First-principles data

## PbSnBr4 in P2/m, +1.8% [010]/[001] shear strain
rev-vdW-DF2 results
average electron effective mass: 0.39 m0

## ordered Si0.5Ge0.5O2 in I4_1md
DFT-r2SCAN results
average electron effective mass: 0.36 m0

## monoclinic ZrLi2O3 in C2/c, biaxially strained by +1% in the (001) plane
DFT-PBE results
average electron effective mass: 0.79 m0

## ordered Hf0.5Zr0.5O2 in Pc, biaxially strained by +1.5% in the (010) plane
DFT-PBE results
average electron effective mass: 1.98 m0

## In2GaSb3 in Imm2
DFT-r2SCAN results
average electron effective mass: 0.02 m0

## TiZrBa2O6 in P4/mmm, pressurized to 8 GPa
DFT-r2SCAN results
remark: doubtful
average electron effective mass: 0.70 m0

## ordered Zn0.25Cd0.75Se in P-43m
DFT-PBEsol results
average electron effective mass: 0.06 m0

## ZrSiO4 in F-43m
PBE+U results
average electron effective mass: 0.67 m0

## CuPt-ordered Ga0.5Al0.5As in R3m
DFT-PBE results
average electron effective mass: 0.05 m0

## PbSrAsBr in Pmm2
PBEsol+D3(BJ) results
remark: doubtful: the gap is so narrow that the bands may be inverted
average electron effective mass: 0.75 m0

## Zr2GeSiO8 in Imm2
DFT-PBE results
average electron effective mass: 0.46 m0

## Ga2SeS in P63mc, -1% biaxial strain in the (0001) plane
BLYP+D3(BJ) results
average electron effective mass: 0.13 m0

## ordered Ge1.5Si1.5N4 in Cc
optB86b-vdW results
average electron effective mass: 0.38 m0

## Cu2GaAlO4 in P-3m1, on the lattice of Cu2InAlO4
DFT-PBE results
average electron effective mass: 0.48 m0

## In2ScYN4 in Cm
DFT-PBE results
average electron effective mass: 0.14 m0

## Al6GaN7 in R3m, pressurized to 20 GPa
DFT-PBEsol results
average electron effective mass: 0.38 m0

## Al2Mg3N4 in C2/c
GLLB-SC results
average electron effective mass: 0.30 m0

## PbHg2Zn2S5 in Imm2, on the lattice of CdHg2Zn2S5
DFT-r2SCAN results
average electron effective mass: 0.43 m0

## BaSrZr2O6 in Amm2, +2.4% biaxial strain in the (001) plane
DFT-r2SCAN results
average electron effective mass: 0.53 m0

## ReCsS4 in I4_1/amd
DFT-PBEsol results
average electron effective mass: 0.77 m0

## AgCuCl2 in P-4m2
r2SCAN+D3(BJ) results
average electron effective mass: 0.31 m0

## Ag2BiGaO4 in P-3m1
mBJ results
average electron effective mass: 0.45 m0

## ZrHfSrBaO6 in Pmmm
vdW-DF2 results
average electron effective mass: 0.54 m0

## Zn2GeSiN4 in P2_1
DFT-r2SCAN results
average electron effective mass: 0.27 m0

## Al2YLaO6 in R32, -1.5% (0001) biaxial strain, out-of-plane dimension fixed
DFT (LDA) results
average electron effective mass: 1.19 m0

## FeBiO3 in P4mm, biaxially strained by +0.8% in the (001) plane
mBJ results
average electron effective mass: 0.76 m0

## cubic BaTiO3 in Pm-3m
DFT (LDA) results
average electron effective mass: 0.53 m0
measured: BaTiO3 (P4mm): electron mass = 6.5 m_e (n-type)

## PdCa4O6 in R-3c, biaxially strained by -2.4% in the (0001) plane
DFT-PBE results
average electron effective mass: 1.70 m0

## ZnSiO3 in C2/m, uniaxially strained by -1.5% along [010]
PW91 results
average electron effective mass: 0.32 m0

## LaLiCs2Cl6 in Fm-3m, cell parameters taken from Cs2LiYCl6
DFT-PBEsol results
remark: doubtful
average electron effective mass: 2.34 m0

## TaYO4 in Cmmm
DFT-r2SCAN results
remark: doubtful
average electron effective mass: 0.89 m0

## CdZnSSe in Cm, -3% biaxial strain in the (010) plane
DFT-PBE results
average electron effective mass: 0.11 m0